Calculated properties

Task: estimate the DFT-r2SCAN result for Mn₂Al₃Si₃O₁₁(OH)₃ in P2₁/m.
Answer: elastic constant C33 286 GPa, elastic constant C44 65.8 GPa and elastic constant C66 93.5 GPa

Q: What does r²SCAN+D3 give for Ti3AlC2 in P63/mmc?
A: The elastic constant C33 is 331 GPa, the elastic constant C44 is 136 GPa and the elastic constant C66 is 154 GPa.

Q: What does PBE+D3 give for cubic stannous telluride?
A: The elastic constant C33 is 138 GPa, the elastic constant C44 is 16.6 GPa and the elastic constant C66 is 16.6 GPa.
When it is measured, the C44 is 11.72 GPa (298 K).

Task: estimate the BEEF-vdW result for CsTi3Bi5 in P6/mmm.
Answer: elastic constant C33 16.5 GPa, elastic constant C44 8.8 GPa and elastic constant C66 21.4 GPa

Q: What does r²SCAN0 give for AlB2-type magnesium diboride in P6/mmm?
A: The elastic constant C33 is 305 GPa, the elastic constant C44 is 81.1 GPa and the elastic constant C66 is 194 GPa.

Q: What does DFT (LDA) give for GdPdBi in F4̄3m?
A: The elastic constant C33 is 153 GPa, the elastic constant C44 is 42.1 GPa and the elastic constant C66 is 42.1 GPa.

Task: estimate the RPBE result for palladium cobalt oxide delafossite.
Answer: elastic constant C33 456 GPa, elastic constant C44 55.9 GPa and elastic constant C66 88.7 GPa

Q: What does PBE0 give for β-iron monoboride?
A: The elastic constant C33 is 311 GPa, the elastic constant C44 is 137 GPa and the elastic constant C66 is 146 GPa.